Q: What does HSE06 give for monoclinic CuZn2Sb2O8 in C2/m?
A: The calculated minimum direct band gap is 2.58 eV.

Q: What does HSE06 give for monoclinic SiTeSe in C2/m?
A: The calculated minimum direct band gap is 1.75 eV and the calculated electronic band gap Eg with SOC included is 1.52 eV.

Q: What does HSE06+D3 give for tetragonal AgCuBeSnTe4 in I-4?
A: The calculated minimum direct band gap is 1.04 eV, the density ρ is 6.21 g/cc and the energy above the lowest-energy combination of other phases is 31 meV per atom.

Task: estimate the HSE06 result for 9R-BaSiO3.
Answer: calculated minimum direct band gap 5.59 eV

In experiments on Ga0.5In0.5Sb (alloy, F-43m), the band gap is 0.43 eV.
Q: What does HSE06 give for chalcopyrite InGaSb2?
A: The calculated minimum direct band gap is 0.58 eV.

Task: estimate the r2SCAN result for monoclinic ScSnS3 in C2/m.
Answer: calculated minimum direct band gap 1.09 eV

Q: What does HSE06 give for triclinic Lu2Sc2Hf3O12 in P-1?
A: The calculated minimum direct band gap is 6.22 eV.

Task: estimate the HSE06 result for orthorhombic NaAuSb2 in Pna21.
Answer: calculated minimum direct band gap 0.46 eV, density ρ 7.16 g/cc and energy above the lowest-energy combination of other phases 36 meV per atom

Task: estimate the HSE06 result for cubic Mg3Bi2 in Ia-3.
Answer: calculated minimum direct band gap 1.02 eV

Task: estimate the HSE06 result for AgBe3AlO5 in R-3m.
Answer: calculated minimum direct band gap 4.11 eV

Task: estimate the HSE06 result for orthorhombic ZnSnN2 in Pmc21.
Answer: calculated minimum direct band gap 1.31 eV

Q: What does HSE06 give for I-Cu2WSe4?
A: The calculated minimum direct band gap is 2.32 eV, the density ρ is 5.55 g/cc and the energy above the lowest-energy combination of other phases is -10 meV per atom.

Q: What does r2SCAN give for La3TiN4F in I4/mcm?
A: The calculated minimum direct band gap is 1.53 eV.

Task: estimate the r2SCANh result for triclinic ZrTiTa4O8N4 in P-1.
Answer: calculated minimum direct band gap 3.56 eV, calculated electronic band gap Eg with SOC included 3.37 eV, density ρ 9.08 g/cc and energy above the lowest-energy combination of other phases 43 meV per atom

Q: What does HSE06 give for tetragonal GaSnSbO6 in P42nm?
A: The calculated minimum direct band gap is 3.03 eV.

Task: estimate the r2SCAN+rVV10 result for trigonal LiLa3Y3Al3Se14 in P3.
Answer: calculated minimum direct band gap 2.50 eV

Task: estimate the r2SCAN+U result for Ba3CdCo2O6 in C2.
Answer: calculated minimum direct band gap 1.49 eV and calculated electronic band gap Eg with SOC included 1.47 eV

Q: What does HSE06 give for rhombohedral CdAlGe3Si3AsS in R3m?
A: The calculated minimum direct band gap is 1.23 eV.

Q: What does HSE06 give for trigonal KCu3O2 in P-3m1?
A: The calculated minimum direct band gap is 2.85 eV.

Q: What does HSE06 give for CsLiSi2Te3 in R3c?
A: The calculated minimum direct band gap is 2.15 eV and the calculated electronic band gap Eg with SOC included is 1.99 eV.

Task: estimate the HSE06 result for trigonal CdGe2Te2Br2 in P-3m1.
Answer: calculated minimum direct band gap 1.05 eV

Task: estimate the HSE06 result for TiPtSi in F-43m.
Answer: calculated minimum direct band gap 2.67 eV

In experiments on CaC2 (tetragonal, I4/mmm), the density is 2.22 g/cm³ (298 K).
Task: estimate the HSE06 result for cubic CaC2 in Pa-3.
Answer: calculated minimum direct band gap 4.89 eV, density ρ 2.14 g/cc and energy above the lowest-energy combination of other phases 164 meV per atom

Task: estimate the HSE06 result for cubic PtAsP in P213.
Answer: calculated minimum direct band gap 1.79 eV and calculated electronic band gap Eg with SOC included 1.11 eV

Experimentally, Zr3N4 (I-43d) has a band gap of 1.6 eV (cubic Th3P4 type, direct; spectroscopy combined with theory, soft X-ray spectroscopy).
Q: What does HSE06 give for c-Zr3N4?
A: The calculated minimum direct band gap is 1.56 eV.

Q: What does HSE06 give for monoclinic Si3F10 in P21?
A: The calculated minimum direct band gap is 4.03 eV, the density ρ is 1.73 g/cc and the energy above the lowest-energy combination of other phases is 52 meV per atom.

Task: estimate the HSE06 result for Ba2AgCd2V3O12 in I41/acd.
Answer: calculated minimum direct band gap 4.17 eV and calculated electronic band gap Eg with SOC included 4.12 eV

Task: estimate the HSE06 result for monoclinic HgCdAs2P2 in C2.
Answer: calculated minimum direct band gap 1.58 eV

When C (diamond, Fd-3m) is measured, the smallest direct gap is 7.02 eV (single crystal, 295 K, type IIb, optical).
Task: estimate the HSE06 result for C in Immm.
Answer: calculated minimum direct band gap 1.55 eV

Q: What does HSE06 give for monoclinic Mg6Be24Se25S5 in Pm?
A: The calculated minimum direct band gap is 2.17 eV.

Task: estimate the HSE06 result for gamma-GeTe.
Answer: calculated minimum direct band gap 0.53 eV

Q: What does HSE06 give for orthorhombic LiAlGeO4 in Imma?
A: The calculated minimum direct band gap is 6.03 eV, the calculated electronic band gap Eg with SOC included is 6.00 eV, the density ρ is 4.36 g/cc and the energy above the lowest-energy combination of other phases is 23 meV per atom.